DFT results

| Compound | System | Functional | Remark | Charge state at the electrode Fermi level [e] |
|---|---|---|---|---|
| interstitial F in a stack of amorphous HfO2 and amorphous SiO2 between TiN(001) electrodes with 1.7 more O per nm² | 11.1 Å from the electrode's outer plane at interface 1 (with the amorphous HfO2) and 1.1 Å from the boundary between the oxides, in the amorphous HfO2, 8.6×10¹³ per cm² | r2SCAN | one site in one model; the charge is unsure | -1 |